According to PBE+D3(BJ), trigonal BiSbTe2 (space group P3m1) ((0001) in-plane biaxial strain of -1.2%) has an E(ε) − E(0) of 2.009 meV per atom and an average of the two in-plane principal stresses (tension taken as positive) of -0.835 GPa. At the GGA-PBEsol level, MoCoNiSi3 (space group R3m) (+1.6% biaxial strain in the (0001) plane) shows a volume per atom of 13.6 Å³ per atom.